{"compound": "Rb2PbCl2F2", "space_group": "Pnma, orthorhombic", "method": "r2SCAN+rVV10", "energy of formation [eV per atom]": -2.4}